Calculated properties

* Cu$_3$AgI$_4$ (space group P-43m, cubic): DFT (PBEsol) bulk elastic modulus 45 GPa
* hcp Zn (space group P63/mmc): PW91 mean density of states in a window of roughly ±0.4 eV centred on E$_F$ 0.226 states/eV per atom
* InAl$_3$P$_2$As$_2$ (space group P-4m2, tetragonal): PBE+D3(BJ) enthalpy of formation -0.41 eV per atom
* InAlP$_2$ (space group P3m1, trigonal), at the lattice parameters of GaAlP$_2$: PET-MAD-S 1.6+D3(BJ) (machine-learned potential) (remark: without LO-TO splitting) highest optical phonon frequency at Γ 494 cm^-1
* Ga$_2$AlP$_2$As (space group I-4m2, tetragonal): WC directional harmonic mean hole mass ⟨1/m$_h$*⟩⁻¹ 0.215 m₀
* rutile SnO2 (space group P42/mnm), +1% uniaxial strain along [001]: HSE06@PBE calculated E$_g$ (direct) 2.652 eV [experiment: unstrained SnO2 (rutile, P42/mnm): band gap = 3.7 eV (0 K)]
* diamond (carbon): DFT (PBEsol) average lattice thermal conductivity at 300 K 2361 W m-1 K-1, average κ$_L$ at 300 K (isotopically pure) 3267 W m-1 K-1 [experiment: thermal conductivity = 2000 W/(m K) (diamond)]
* TiWMoAl$_5$ (space group P4/mmm, tetragonal): PET-OMat-S (machine-learned potential) lowest zone-center optical phonon frequency (negative if imaginary) 108.1 cm^-1
* InAs (indium arsenide): hybrid DFT (HSE06) calculated band-gap energy 0.22 eV [experiment: band gap = 0.36 eV (cubic, 300 K)]
* Cs3KI4 (space group Pm-3m): PET-OMAD-S (machine-learned potential) enthalpy of formation -1.63 eV per atom
* InAl$_3$P$_4$ (space group P-43m, cubic), at the lattice parameters of InAl$_3$As$_4$: DFT (PBE) calculated band-gap energy 1.46 eV
* TiMoCu$_2$ (space group P4mm, tetragonal): MACE-MPA-0 (machine-learned potential) (remark: doubtful: the cell is unstable against strain in DFT) C$_{11}$ 156.2 GPa, C$_{12}$ 164.3 GPa, C$_{13}$ 136.7 GPa, C$_{33}$ 285.4 GPa, C$_{44}$ 55.26 GPa